Computed values

compound  system  functional  E_kin of the PKA at 445.59 fs [eV]  E_kin of the PKA at 663.22 fs [eV]
WS2  recoiling S atom, 2H polytype, bonded to 3 W, 150-atom cell at 0 K, at r2SCAN+rVV10's lattice, kicked about 3° off [000-1], 128° from pointing at a bonded neighbour, on a line that passes 0.2 Å from the W atom 4.7 Å ahead, one trajectory after a recoil of 9.09 eV  r2SCAN molecular dynamics  0.67  0.23